Relaxed structures from a DFT study of these cases:
- an S vacancy with added NH near the interface of amorphous Al2O3 on monolayer MoS2
- an S vacancy near the interface of amorphous Al2O3 on monolayer MoS2

They can include metastable forms and reference structures, such as a clean host or a free molecule. Learned potentials proposed many of the starting structures, and made any amorphous part.

A periodic cell (Al60H9Mo16NO94S31, charge -1, net moment 1 μB), relaxed in r2SCAN+rVV10:
211
Lattice="12.6898 0 0 0 10.9897 0 0 0 19.6064" pbc="T T T"
S 3.612 7.216 1.36
S 3.584 1.742 1.513
S 6.8 1.744 1.526
S 5.191 4.479 1.529
S 0.431 7.218 1.528
S 0.404 1.733 1.638
S 9.94 1.714 1.586
S 1.994 4.479 1.555
S 8.37 4.476 1.554
S 11.536 4.471 1.561
S 6.775 7.227 1.568
S 9.937 7.233 1.569
S 2.038 9.953 1.566
S 5.193 9.954 1.597
S 8.335 9.953 1.599
S 11.488 9.965 1.59
Mo 5.186 0.864 3.036
Mo 2.102 6.354 3.046
Mo 2.035 0.808 3.115
Mo 8.34 0.802 3.135
Mo 0.428 3.584 3.146
Mo 3.596 3.567 3.088
Mo 6.777 3.567 3.102
Mo 9.948 3.565 3.123
Mo 5.105 6.337 3.055
Mo 8.362 6.288 3.117
Mo 11.541 6.308 3.102
Mo 3.606 8.914 3.075
Mo 0.416 9.036 3.099
Mo 11.522 0.798 3.152
Mo 6.759 9.022 3.172
Mo 9.931 9.049 3.153
N 3.603 7.197 4.104
S 3.623 1.721 4.635
S 5.156 4.513 4.643
S 0.493 7.207 4.648
S 2.037 9.898 4.612
S 0.448 1.726 4.694
S 6.737 1.726 4.664
S 9.934 1.734 4.681
S 2.055 4.546 4.658
S 8.352 4.463 4.679
S 11.534 4.51 4.665
S 6.73 7.158 4.672
S 9.953 7.205 4.683
S 11.545 9.948 4.693
S 8.346 9.967 4.714
S 5.11 9.739 4.859
H 5.014 8.664 5.724
H 2.017 10.657 6.578
H 8.337 6.957 6.777
H 9.01 1.827 7.03
H 3.192 2.323 7.312
O 2.227 2.632 7.38
O 11.365 3.504 7.354
O 2.275 10.904 7.484
O 11.644 6.578 7.716
O 8.512 6.887 7.729
O 10.531 9.148 7.691
O 4.71 2.037 7.805
O 12.332 0.638 7.851
O 9.427 1.602 7.869
O 0.741 8.893 7.884
O 6.644 4.552 8.042
O 3.855 4.789 8.122
Al 11.996 4.884 8.131
O 1.064 5.337 8.079
Al 1.322 1.311 8.245
Al 11.207 2.01 8.158
Al 10.22 7.547 8.201
Al 11.986 9.87 8.234
Al 0.756 7.137 8.303
O 2.727 7.572 8.324
Al 5.246 3.603 8.415
O 4.564 9.886 8.438
Al 2.202 4.061 8.479
Al 2.497 9.37 8.477
Al 7.123 6.072 8.623
O 5.616 7.136 8.598
Al 5.158 0.606 8.703
Al 3.957 6.416 8.775
O 6.826 1.066 9.147
O 0.487 2.761 9.243
Al 8.545 1.396 9.418
Al 5.534 8.727 9.39
O 2.345 1.101 9.687
O 10.839 1.927 9.925
O 11.567 4.825 9.869
O 10.102 7.222 9.913
O 0.24 7.306 10.02
O 12.014 9.901 10.025
O 9.356 0.03 10.192
O 5.255 3.39 10.217
O 2.63 3.768 10.169
O 7.597 6.195 10.33
O 6.897 9.337 10.271
O 2.161 9.646 10.252
O 4.855 0.54 10.518
O 3.708 6.164 10.538
Al 1.622 2.396 10.667
O 8.018 2.568 10.655
Al 11.79 3.255 10.669
Al 11.198 0.284 10.825
Al 11.529 6.396 10.763
Al 6.199 1.923 10.877
O 4.653 8.569 10.908
Al 0.573 8.846 10.92
Al 3.124 0.142 10.966
Al 3.996 4.452 11.126
Al 8.235 10.093 11.123
Al 8.938 7.146 11.335
O 0.118 0.94 11.406
Al 3.424 7.558 11.652
Al 6.838 5.609 11.802
Al 5.629 9.947 11.771
O 0.498 3.252 11.854
O 9.178 8.831 11.878
O 7.056 0.174 12.022
O 10.566 3.519 12.039
Al 8.845 3.123 12.078
O 10.237 6.216 12.114
O 2.608 1.673 12.156
O 1.764 7.933 12.155
O 5.317 4.969 12.313
O 12.571 5.706 12.27
O 12.057 8.426 12.341
O 3.907 10.347 12.441
O 10.63 10.839 12.522
O 5.866 2.281 12.646
O 7.71 4.314 12.695
O 2.877 4.384 12.656
O 7.743 6.796 12.758
Al 0.743 1.551 12.925
Al 1.006 4.438 13.113
Al 10.951 4.929 13.104
Al 10.565 9.127 13.067
O 8.819 1.808 13.223
Al 0.465 7.173 13.154
O 6.211 9.021 13.209
O 4.016 7.136 13.332
Al 7.083 1.247 13.643
Al 3.209 2.708 13.638
Al 10.319 1.061 13.733
Al 6.083 3.818 13.716
O 1.41 0.039 13.792
Al 3.147 10.822 13.894
Al 3.397 5.597 14.031
O 11.999 1.56 14.103
Al 8.118 5.727 14.119
O 1.479 2.86 14.157
O 1.564 5.883 14.162
Al 4.919 8.393 14.195
O 12.186 4.349 14.328
O 9.643 4.791 14.325
O 4.333 3.889 14.514
O 9.462 8.651 14.494
O 3.744 1.293 14.676
O 12.097 7.151 14.688
O 6.878 2.617 14.843
O 6.564 5.255 14.818
Al 7.498 9.142 14.785
O 6.953 10.904 14.828
O 11.701 9.755 14.917
O 3.674 9.501 14.955
Al 0.268 10.937 15.114
O 9.775 0.44 15.24
Al 12.596 2.828 15.409
O 6.036 8.248 15.529
Al 0.06 5.641 15.689
O 8.473 6.567 15.733
O 3.661 5.892 15.817
Al 10.133 7.131 15.783
Al 12.547 8.373 16.018
Al 9.913 4.346 16.056
Al 10.039 9.805 16.05
O 1.166 9.607 16.156
O 0.509 1.283 16.276
O 10.808 2.819 16.253
Al 4.4 4.345 16.297
Al 4.087 1.432 16.431
O 11.012 5.672 16.419
O 0.68 4.114 16.504
Al 2.886 9.531 16.533
O 8.255 9.625 16.456
Al 7.024 2.751 16.611
Al 7.096 5.507 16.607
O 0.971 6.993 16.647
Al 7.073 0.019 16.677
Al 9.859 1.396 16.715
O 3.348 3 16.832
O 8.339 4.13 16.796
O 10.903 8.351 16.789
O 5.743 1.316 16.901
O 5.906 4.089 17.06
Al 2.653 6.625 17.125
O 3.007 0.203 17.219
O 8.167 1.44 17.169
Al 5.58 8.079 17.223
O 3.648 8.146 17.339
O 10.587 10.982 17.495
Al 1.973 3.814 17.648
Al 1.363 0.795 17.715
O 6.327 6.644 17.69
O 5.956 9.785 17.725
H 11.346 10.821 18.09
O 2.69 5.27 18.181
H 5.525 10.181 18.493
O 1.519 2.364 18.587
O 0.343 10.748 18.622
H 1.033 2.361 19.44
H 0.62 10.219 19.373

A periodic cell (Al60H9Mo16NO94S31), relaxed in r2SCAN+rVV10:
211
Lattice="12.6898 0 0 0 10.9897 0 0 0 19.6064" pbc="T T T"
S 3.508 7.258 1.297
S 3.504 1.776 1.501
S 6.662 1.774 1.509
S 9.83 1.772 1.527
S 1.893 4.527 1.497
S 5.084 4.523 1.484
S 8.248 4.521 1.51
S 11.421 4.522 1.506
S 0.319 7.269 1.473
S 6.664 7.264 1.498
S 9.823 7.277 1.512
S 1.936 10.004 1.522
S 5.081 10.007 1.495
S 8.245 10.014 1.515
S 11.388 10.018 1.525
S 0.293 1.786 1.577
Mo 3.495 3.618 3.048
Mo 1.994 6.41 2.987
Mo 4.996 6.392 3
Mo 11.429 6.357 3.048
Mo 3.513 8.971 3.007
Mo 0.305 9.087 3.044
Mo 11.414 0.849 3.093
Mo 1.922 0.869 3.061
Mo 5.073 0.855 3.058
Mo 8.236 0.854 3.075
Mo 0.316 3.635 3.087
Mo 6.659 3.612 3.065
Mo 9.836 3.617 3.072
Mo 8.24 6.346 3.065
Mo 6.66 9.091 3.064
Mo 9.825 9.102 3.085
N 3.495 7.259 4.036
S 0.334 1.783 4.638
S 3.504 1.78 4.602
S 6.645 1.776 4.63
S 9.825 1.783 4.625
S 8.239 4.523 4.629
S 1.942 4.602 4.601
S 5.05 4.576 4.603
S 11.422 4.56 4.613
S 0.383 7.258 4.59
S 6.599 7.252 4.611
S 9.838 7.262 4.623
S 1.933 9.952 4.554
S 5.04 9.966 4.607
S 8.231 10.009 4.638
S 11.432 10 4.633
H 2.031 10.531 6.394
H 8.41 6.906 6.761
H 3.237 0.345 7.041
H 8.985 1.711 6.984
H 3.205 2.354 7.319
O 11.431 3.492 7.324
O 2.392 10.894 7.276
O 2.233 2.635 7.363
O 11.701 6.583 7.694
O 8.569 6.851 7.716
O 10.611 9.133 7.676
O 12.378 0.64 7.819
O 9.431 1.571 7.827
O 4.7 1.957 7.79
O 0.86 8.949 7.875
O 6.675 4.513 8.03
Al 11.181 1.997 8.096
O 3.906 4.75 8.084
Al 12.036 4.881 8.117
O 1.107 5.339 8.064
Al 10.268 7.538 8.195
Al 12.049 9.863 8.237
Al 1.255 1.416 8.274
Al 0.803 7.142 8.282
O 2.781 7.528 8.324
Al 5.286 3.549 8.4
O 4.542 9.881 8.434
Al 2.249 4.08 8.465
Al 2.604 9.3 8.529
Al 7.174 6.034 8.609
O 5.67 7.114 8.566
Al 5.244 0.584 8.739
Al 4.028 6.373 8.752
O 6.886 1.067 9.131
O 0.512 2.781 9.25
Al 8.609 1.399 9.423
Al 5.575 8.696 9.362
O 2.342 1.062 9.615
O 10.841 1.923 9.866
O 11.6 4.816 9.851
O 10.143 7.214 9.905
O 0.273 7.313 9.987
O 12.066 9.902 10.017
O 2.689 3.73 10.132
O 9.393 0.011 10.188
O 5.297 3.344 10.197
O 6.924 9.346 10.225
O 2.199 9.642 10.247
O 7.629 6.171 10.321
O 4.883 0.533 10.506
O 3.767 6.121 10.508
Al 1.662 2.39 10.661
O 8.058 2.555 10.659
Al 11.816 3.235 10.652
Al 11.213 0.269 10.813
Al 11.572 6.385 10.757
Al 6.254 1.903 10.903
O 4.681 8.548 10.863
Al 0.609 8.828 10.923
Al 3.148 0.144 10.951
Al 4.048 4.411 11.114
Al 8.262 10.075 11.113
Al 8.976 7.126 11.332
O 0.116 0.971 11.37
Al 3.473 7.52 11.622
O 0.54 3.254 11.832
Al 6.875 5.584 11.803
Al 5.647 9.927 11.758
O 9.207 8.816 11.873
O 7.071 0.172 11.991
O 10.605 3.496 12.025
O 2.63 1.641 12.104
Al 8.881 3.113 12.087
O 10.28 6.198 12.102
O 1.813 7.907 12.118
O 5.35 4.938 12.309
O 12.618 5.694 12.253
O 12.104 8.404 12.329
O 3.929 10.323 12.404
O 10.669 10.815 12.511
O 2.931 4.33 12.621
O 5.881 2.266 12.654
O 7.741 4.293 12.693
O 7.782 6.776 12.749
Al 0.765 1.542 12.904
Al 1.061 4.419 13.1
Al 10.994 4.911 13.094
Al 0.534 7.146 13.144
Al 10.61 9.103 13.069
O 8.847 1.782 13.211
O 6.239 9.002 13.181
O 4.078 7.106 13.27
Al 7.11 1.232 13.645
Al 3.253 2.686 13.638
O 1.432 0.012 13.749
Al 10.346 1.037 13.722
Al 6.091 3.801 13.749
Al 3.17 10.771 13.864
Al 3.494 5.555 13.99
O 12.026 1.545 14.082
O 1.514 2.828 14.132
Al 8.154 5.701 14.111
O 1.646 5.847 14.13
Al 4.965 8.34 14.175
O 12.234 4.337 14.316
O 9.68 4.765 14.31
O 4.336 3.878 14.548
O 9.504 8.607 14.491
O 3.786 1.24 14.628
O 12.196 7.135 14.677
O 6.906 2.592 14.843
O 6.6 5.238 14.801
Al 7.543 9.118 14.775
O 6.999 10.876 14.812
O 3.703 9.448 14.919
O 11.729 9.732 14.895
Al 0.301 10.911 15.084
O 9.807 0.421 15.229
Al 12.614 2.804 15.391
O 6.087 8.226 15.509
Al 0.087 5.619 15.681
O 3.793 5.982 15.723
O 8.492 6.533 15.737
Al 10.129 7.126 15.81
Al 9.925 4.333 16.047
Al 12.591 8.342 16.005
Al 10.085 9.795 16.046
O 1.206 9.574 16.123
O 0.544 1.257 16.246
O 10.833 2.808 16.237
Al 4.134 1.384 16.38
Al 4.317 4.394 16.439
O 11.035 5.664 16.396
O 8.301 9.598 16.445
O 0.693 4.089 16.506
Al 2.927 9.5 16.503
Al 7.028 2.729 16.611
Al 7.093 5.472 16.591
Al 9.883 1.384 16.703
O 1.028 6.943 16.664
Al 7.117 10.983 16.667
O 3.344 2.898 16.781
O 8.349 4.106 16.789
O 10.952 8.336 16.783
O 5.776 1.277 16.886
O 5.897 4.064 17.043
Al 2.742 6.619 17.02
O 3.049 0.16 17.187
O 8.193 1.422 17.162
Al 5.625 8.06 17.202
O 3.692 8.137 17.332
O 10.616 10.971 17.485
Al 2.003 3.723 17.592
Al 1.407 0.755 17.677
O 6.343 6.615 17.683
O 6.008 9.76 17.712
O 2.976 5.126 17.905
H 11.392 10.816 18.062
H 5.525 10.179 18.435
O 1.545 2.318 18.579
O 0.358 10.727 18.576
H 0.626 10.159 19.301
H 0.977 2.323 19.379

A periodic cell (Al60H9Mo16NO94S31), relaxed in r2SCAN+rVV10:
211
Lattice="12.6898 0 0 0 10.9897 0 0 0 19.6064" pbc="T T T"
S 3.645 7.131 1.399
S 3.637 1.645 1.529
S 6.804 1.652 1.546
S 2.034 4.384 1.539
S 5.224 4.386 1.516
S 8.39 4.394 1.547
S 11.57 4.393 1.543
S 0.455 7.139 1.493
S 6.813 7.137 1.522
S 9.965 7.148 1.543
S 2.063 9.889 1.518
S 5.228 9.893 1.514
S 8.393 9.896 1.541
S 0.438 1.665 1.617
S 9.974 1.652 1.558
S 11.528 9.896 1.551
Mo 5.178 6.242 3.036
Mo 2.092 6.255 3.022
Mo 3.647 8.91 3.026
Mo 2.062 0.724 3.091
Mo 5.212 0.723 3.091
Mo 8.381 0.732 3.107
Mo 11.555 0.725 3.122
Mo 0.467 3.509 3.133
Mo 3.634 3.484 3.085
Mo 6.795 3.488 3.102
Mo 9.98 3.492 3.108
Mo 8.38 6.225 3.098
Mo 11.576 6.236 3.078
Mo 0.456 8.966 3.06
Mo 6.802 8.97 3.083
Mo 9.969 8.976 3.112
N 3.634 7.135 4.125
S 3.637 1.645 4.641
S 5.19 4.439 4.639
S 11.566 4.439 4.649
S 2.085 4.468 4.643
S 0.518 7.143 4.616
S 6.747 7.138 4.636
S 2.074 9.819 4.585
S 5.187 9.843 4.629
S 0.475 1.647 4.671
S 6.786 1.648 4.662
S 9.971 1.656 4.661
S 8.382 4.399 4.667
S 9.982 7.14 4.651
S 8.374 9.885 4.665
S 11.58 9.872 4.658
H 3.625 7.134 5.143
H 1.956 10.651 6.563
H 8.32 6.983 6.762
H 9.034 2.042 7.082
H 3.203 2.343 7.301
O 2.231 2.65 7.344
O 11.353 3.533 7.331
O 2.27 10.92 7.44
O 10.532 9.168 7.646
O 11.636 6.604 7.682
O 8.503 6.907 7.71
O 12.333 0.66 7.823
O 4.701 2.054 7.771
O 0.741 8.914 7.847
O 9.437 1.667 7.871
O 6.628 4.573 8.004
O 1.056 5.359 8.046
O 3.837 4.805 8.101
Al 11.986 4.914 8.11
Al 1.328 1.327 8.212
Al 11.237 2.048 8.174
Al 10.213 7.574 8.18
Al 11.983 9.891 8.207
Al 0.752 7.162 8.28
O 2.728 7.587 8.271
Al 5.233 3.621 8.397
O 4.536 9.904 8.428
Al 2.177 4.069 8.466
Al 2.512 9.392 8.453
Al 7.111 6.088 8.605
O 5.602 7.149 8.581
Al 5.141 0.626 8.687
Al 3.943 6.429 8.767
O 6.81 1.091 9.12
O 0.486 2.783 9.194
Al 8.524 1.419 9.395
Al 5.52 8.743 9.37
O 2.347 1.117 9.654
O 11.559 4.862 9.846
O 10.871 1.949 9.938
O 10.094 7.252 9.89
O 0.238 7.332 9.993
O 12.008 9.919 9.994
O 9.353 0.062 10.161
O 5.24 3.407 10.193
O 2.61 3.776 10.153
O 6.886 9.363 10.239
O 2.159 9.659 10.223
O 7.59 6.21 10.309
O 4.845 0.559 10.501
O 3.68 6.182 10.522
Al 1.598 2.395 10.643
O 8.005 2.592 10.634
Al 11.764 3.311 10.672
Al 11.523 6.436 10.747
Al 11.213 0.305 10.808
Al 3.114 0.158 10.947
Al 6.187 1.942 10.86
O 4.649 8.58 10.893
Al 0.571 8.871 10.896
Al 3.977 4.468 11.108
Al 8.226 10.123 11.087
Al 8.924 7.171 11.311
O 0.16 0.923 11.386
Al 3.414 7.577 11.64
O 0.478 3.26 11.831
Al 6.827 5.632 11.782
O 9.16 8.858 11.848
Al 5.622 9.966 11.751
O 7.047 0.198 11.995
O 10.544 3.563 12.025
O 2.603 1.687 12.138
Al 8.829 3.147 12.06
O 10.23 6.257 12.096
O 1.754 7.96 12.138
O 12.562 5.726 12.244
O 5.305 4.988 12.286
O 12.043 8.44 12.306
O 3.897 10.361 12.423
O 10.633 10.858 12.497
O 5.857 2.302 12.627
O 2.862 4.404 12.638
O 7.697 4.339 12.681
O 7.73 6.821 12.736
Al 0.747 1.557 12.911
Al 10.547 9.14 13.025
Al 0.993 4.453 13.089
Al 10.937 4.969 13.09
Al 0.455 7.195 13.13
O 8.814 1.828 13.201
O 6.201 9.044 13.192
O 4.003 7.151 13.321
Al 7.075 1.27 13.621
Al 3.201 2.727 13.615
Al 10.313 1.078 13.709
Al 6.077 3.841 13.69
O 1.409 0.054 13.799
Al 3.146 10.843 13.879
Al 3.377 5.616 14.019
O 11.996 1.574 14.084
O 1.47 2.879 14.133
Al 8.102 5.759 14.104
O 1.548 5.902 14.143
Al 4.909 8.412 14.174
O 12.174 4.373 14.303
O 9.632 4.833 14.31
O 4.328 3.909 14.485
O 9.463 8.675 14.469
O 3.74 1.315 14.662
O 12.089 7.179 14.663
O 6.872 2.642 14.823
O 6.549 5.28 14.807
Al 7.489 9.164 14.762
O 6.947 10.927 14.806
O 3.655 9.513 14.94
O 11.71 9.777 14.912
Al 0.254 10.979 15.107
O 9.774 0.459 15.218
Al 12.59 2.859 15.385
O 6.027 8.263 15.507
Al 0.057 5.67 15.661
O 8.459 6.602 15.719
O 3.64 5.895 15.817
Al 10.125 7.157 15.761
Al 9.911 4.375 16.035
Al 12.538 8.404 15.991
Al 10.034 9.827 16.028
O 10.803 2.847 16.227
O 1.141 9.661 16.224
O 0.504 1.323 16.263
Al 4.42 4.359 16.254
Al 4.084 1.462 16.414
O 11.009 5.701 16.398
O 8.25 9.648 16.434
O 0.677 4.144 16.477
Al 2.881 9.552 16.52
Al 7.071 0.046 16.65
Al 7.025 2.78 16.59
Al 7.095 5.538 16.595
O 0.967 7.032 16.618
Al 9.854 1.425 16.685
O 3.355 3.037 16.821
O 8.339 4.16 16.781
O 10.897 8.376 16.774
O 5.74 1.343 16.887
O 8.164 1.467 17.147
O 5.91 4.115 17.053
Al 2.639 6.643 17.117
O 3.014 0.225 17.21
Al 5.574 8.103 17.2
O 3.64 8.166 17.333
O 10.582 0.028 17.48
Al 1.967 3.845 17.622
Al 1.36 0.804 17.687
O 6.325 6.674 17.686
O 5.951 9.814 17.695
H 11.345 10.89 18.074
O 2.622 5.313 18.209
H 5.445 10.252 18.389
O 1.521 2.382 18.56
O 0.351 10.858 18.723
H 0.532 9.956 18.99
H 1.029 2.38 19.403

A periodic cell (Al60H9Mo16NO94S31), relaxed in r2SCAN+rVV10:
211
Lattice="12.6898 0 0 0 10.9897 0 0 0 19.6064" pbc="T T T"
S 3.636 7.207 1.302
S 3.627 1.725 1.506
S 6.79 1.726 1.519
S 9.961 1.722 1.535
S 2.023 4.477 1.506
S 5.213 4.473 1.494
S 8.377 4.47 1.518
S 11.553 4.47 1.514
S 0.452 7.223 1.484
S 6.792 7.213 1.505
S 9.95 7.229 1.518
S 2.059 9.96 1.518
S 5.208 9.961 1.5
S 8.376 9.968 1.522
S 11.52 9.969 1.539
S 0.425 1.731 1.596
Mo 5.123 6.344 3.009
Mo 11.558 6.31 3.049
Mo 2.126 6.36 2.997
Mo 3.637 8.928 3.006
Mo 2.056 0.812 3.074
Mo 5.198 0.806 3.067
Mo 8.366 0.806 3.083
Mo 11.543 0.799 3.105
Mo 0.449 3.584 3.098
Mo 3.624 3.565 3.056
Mo 6.789 3.563 3.074
Mo 9.964 3.568 3.08
Mo 8.368 6.294 3.072
Mo 0.444 9.043 3.056
Mo 6.788 9.043 3.067
Mo 9.955 9.054 3.093
N 3.624 7.212 4.042
S 0.466 1.728 4.649
S 3.631 1.731 4.615
S 6.772 1.726 4.64
S 9.957 1.734 4.632
S 5.178 4.525 4.611
S 8.368 4.474 4.639
S 11.553 4.51 4.615
S 2.074 4.552 4.609
S 0.512 7.21 4.601
S 6.729 7.206 4.618
S 9.962 7.214 4.626
S 2.078 9.899 4.576
S 5.167 9.914 4.609
S 8.357 9.961 4.644
S 11.564 9.951 4.644
H 11.384 6.243 6.634
H 2.043 10.712 6.558
H 8.223 7.165 6.812
H 8.819 1.498 6.924
H 3.203 2.34 7.278
O 2.244 2.675 7.343
O 11.423 3.4 7.261
O 2.254 10.963 7.474
O 11.331 6.233 7.603
O 9.318 1.475 7.745
O 8.456 6.999 7.739
O 10.67 9.019 7.669
O 12.312 0.612 7.832
O 4.725 2.084 7.777
O 0.836 8.847 7.885
Al 11.064 1.906 7.988
O 6.7 4.587 8.036
O 3.939 4.855 8.032
O 1.079 5.392 8.051
Al 1.273 1.38 8.213
Al 10.154 7.505 8.235
Al 12.071 9.825 8.238
Al 12.115 4.606 8.261
Al 5.311 3.629 8.393
Al 2.315 4.14 8.369
Al 1.077 7.162 8.425
O 2.856 7.613 8.392
O 4.553 9.937 8.422
Al 2.601 9.46 8.476
Al 7.155 6.099 8.648
O 5.69 7.191 8.582
Al 5.19 0.66 8.677
Al 4.091 6.435 8.777
O 6.85 1.102 9.132
O 0.486 2.873 9.185
Al 8.593 1.426 9.413
Al 5.554 8.78 9.362
O 2.244 1.162 9.683
O 10.667 1.938 9.746
O 11.57 4.726 9.928
O 10.14 7.162 9.923
O 0.224 7.279 9.968
O 12.051 9.927 10.033
O 2.714 3.867 10.063
O 5.306 3.441 10.199
O 2.154 9.703 10.229
O 9.323 10.977 10.176
O 6.899 9.366 10.262
O 7.614 6.204 10.355
O 4.826 0.627 10.464
O 3.801 6.177 10.519
Al 1.694 2.572 10.604
O 8.024 2.568 10.665
Al 11.781 3.045 10.705
Al 11.072 0.248 10.777
Al 11.552 6.308 10.781
Al 3.111 0.219 10.935
Al 6.214 1.94 10.873
O 4.646 8.613 10.858
Al 0.58 8.832 10.913
Al 4.061 4.474 11.121
Al 8.222 10.078 11.158
O 12.466 1.236 11.349
Al 8.965 7.124 11.367
Al 3.463 7.572 11.619
O 0.571 3.336 11.811
Al 6.856 5.614 11.832
Al 5.615 9.955 11.767
O 9.201 8.812 11.877
O 7.027 0.187 12.01
O 2.56 1.705 12.086
Al 8.838 3.117 12.096
O 10.58 3.437 12.073
O 10.248 6.159 12.114
O 1.786 7.916 12.08
O 12.595 5.722 12.266
O 12.089 8.429 12.332
O 5.328 4.99 12.35
O 3.905 10.398 12.385
O 10.594 10.819 12.511
O 5.841 2.297 12.642
O 2.921 4.363 12.605
O 7.714 4.311 12.706
Al 0.703 1.629 12.845
O 7.771 6.794 12.785
Al 1.049 4.469 13.107
Al 10.961 4.883 13.11
Al 0.514 7.172 13.144
Al 10.602 9.123 13.101
O 8.789 1.789 13.22
O 6.208 9.019 13.184
O 4.047 7.151 13.268
Al 7.058 1.249 13.643
Al 3.213 2.717 13.631
O 1.363 0.05 13.651
Al 10.307 1.068 13.707
Al 6.057 3.82 13.757
Al 3.108 10.804 13.836
Al 3.49 5.586 13.98
O 11.992 1.572 14.077
O 1.477 2.87 14.126
Al 8.131 5.705 14.137
O 1.641 5.888 14.121
Al 4.934 8.373 14.182
O 12.213 4.367 14.326
O 9.65 4.76 14.331
O 4.3 3.899 14.549
O 9.469 8.617 14.505
O 3.723 1.264 14.618
O 12.178 7.159 14.676
O 6.857 2.605 14.847
O 6.573 5.251 14.818
Al 7.511 9.138 14.781
O 6.961 10.894 14.818
O 3.66 9.483 14.89
O 11.688 9.754 14.851
Al 0.253 10.955 15.02
O 9.787 0.452 15.228
Al 12.59 2.83 15.392
O 6.053 8.253 15.516
Al 0.05 5.649 15.695
O 3.779 6.012 15.715
O 8.464 6.542 15.761
Al 10.091 7.158 15.828
Al 12.568 8.375 15.986
Al 10.052 9.825 16.043
Al 9.894 4.356 16.072
O 1.177 9.611 16.054
O 0.522 1.272 16.22
O 10.81 2.835 16.252
Al 4.1 1.406 16.367
Al 4.285 4.419 16.439
O 11.003 5.697 16.406
O 8.274 9.623 16.447
O 0.664 4.117 16.511
Al 2.889 9.527 16.477
Al 6.991 2.746 16.615
Al 7.057 5.487 16.609
Al 7.083 0.014 16.669
Al 9.854 1.41 16.704
O 1.003 6.977 16.662
O 3.314 2.92 16.775
O 8.315 4.12 16.805
O 10.935 8.375 16.774
O 5.74 1.295 16.884
Al 2.716 6.646 17.006
O 5.861 4.082 17.052
O 3.02 0.179 17.169
O 8.162 1.44 17.161
Al 5.589 8.084 17.208
O 3.657 8.169 17.315
O 10.595 0.006 17.48
Al 1.977 3.744 17.592
Al 1.379 0.77 17.654
O 6.303 6.638 17.69
O 5.981 9.782 17.716
O 2.952 5.15 17.889
H 11.362 10.827 18.064
H 5.505 10.199 18.445
O 1.515 2.329 18.561
O 0.367 10.704 18.551
H 0.647 10.183 19.306
H 0.994 2.317 19.393
